compound; space group; system; method; remark; excess energy over the bulk crystal (0 K) [eV/atom]; excess energy per nominal surface area (0 K) [J/m²]
RhSi (rhodium monosilicide); P213, no. 198; isolated [110] wire in vacuum, 0.59 nm in diameter,, 14-atom Rh7Si7 repeat unit; PBEsol on rescaled r2SCAN geometries; not checked against measurements; 1.264; 2.33